Simulation summary

FePtCu$_2$ (110) surface (#99), d$_{slab}$ = 9.5 Å
functional: LDA
calculated band gap: 0.00 eV

La$_2$Rh$_2$In$_3$ (100) surface (#12), d$_{slab}$ = 4.7 Å
functional: PBEsol
work function: 2.73 eV

Mg$_2$HfCu$_9$ (#166), Pt dopant on a Cu site (Pt$_\text{Cu}$) (site 1 of 3), 1 in every 36 substituted
functional: PBEsol
density of states within about 0.4 eV of the Fermi level: 0.494 states/eV per atom

Y$_4$CuSeS$_2$ (#10), Cl dopant on a Se site (Cl$_\text{Se}$), 1 in every 4 substituted
functional: HSE06
substitution energy: 1.05 eV

Cr$_3$CN (110) surface (#63), d$_{slab}$ = 10.5 Å
functional: r2SCAN
mean distance to the nearest neighbour: 1.922 Å
distance between the film's outermost nuclei: 9.382 Å
shortest distance between two atoms: 1.833 Å

BaMg$_3$ (110) surface (#225), d$_{slab}$ = 22.0 Å
functional: r2SCAN
work function: 2.55 eV

AgNiTe$_2$ (#166), neutral interstitial O atom (O$_\text{i}$), 28-site supercell
functional: r2SCAN+rVV10
density of states within about 0.4 eV of the Fermi level: 0.511 states/eV per atom

InGa$_2$AlP$_4$ (#1), neutral missing Ga atom (v$_\text{Ga}$) (site 2 of 2), 48-atom supercell, referenced to the pure elements
functional: WC
remark: doubtful: it includes the strain energy of another functional's geometry
formation energy: 4.45 eV